formula & system & theory & remark & result \\
\hline
chlorine-assisted activation H$_2$* + Cl* → HCl* + H* on Ru(0001) precovered with 6.9 Cl per nm² & periodic surface cell of 1.02 square nanometres & RPBE//rev-vdW-DF2 & not checked against measurements; an adsorbed state may be short-lived & reaction energy (each species adsorbed separately) -0.22 eV \\
the reaction CH3C(CH2)CH2* + O* → CH3C(CH)CH2* + OH* on Mo(110) & - & optB88-vdW//rev-vdW-DF2 & not checked against measurements & reaction energy (each species adsorbed separately) 0.75 eV \\
methylated amorphous SiO2 (a model of SiOCH), with 2.8 Si-CH3 and 1.4 OH per nm² & reaction O-H* + SiMe3(NMe2) → O-SiMe3* + HNMe2 (SiMe3(NMe2) = (dimethylamino)trimethylsilane), 1.45 nm² cell & ωB97M-V//r²SCAN+rVV10 & not checked against measurements; one patch of a glass that a learned potential made; the slab may have a lower form & reaction energy (from the separated reactants to the adsorbed products) -1.47 eV; reaction energy (from the separated reactants to the separated products) -1.02 eV; desorption energy of the gaseous product 0.45 eV \\